Computed values

α-quartz silicon dioxide, Cd on the Si site, μ_tot(q = -1) = 1 μB, μ_tot(q = -2) = 0 μB
functional: r2SCAN
remark: such energies were too low in their lab check
vertical emission energy for radiative capture of an electron by the defect in charge state -1: 3.30 eV
vertical photoionisation energy for electron release from charge state -2: 4.67 eV
vertical luminescence energy for valence-band hole capture, initial defect charge -2: 1.94 eV
vertical absorption energy for exciting a valence band electron to the defect at charge -1: 3.31 eV